A substitutional boron impurity (BGe) in Ge was studied in DD-RSH-CAM (remark: this method missed its lab check), where its maximum stable charge state equals 0.00 e and its lowest stable charge state q equals -1 e.

A substitutional rhenium impurity at the gallium site (ReGa) in GaAs was studied in r2SCAN with HSE06 band edges, where its maximum stable charge state equals 1 e and its lowest stable charge state q equals 0.00 e.

Within DD-RSH-CAM, a substitutional chromium impurity at the zirconium site (CrZr) in ordered PbZr₀.₅Ti₀.₅O₃ (R3m) (remark: a further charge may be stable; this method missed its lab check) is found to have a maximum stable charge state of 2 e and a lowest stable charge state q of -1 e.

Within hybrid DFT (HSE06), a substitutional tungsten impurity at the titanium site (WTi) in tetragonal perovskite BaTiO₃ (remark: the perfect host is probably unstable at 0 K; a further charge may be stable) is found to have a maximum stable charge state of 2 e and a lowest stable charge state q of 0.00 e.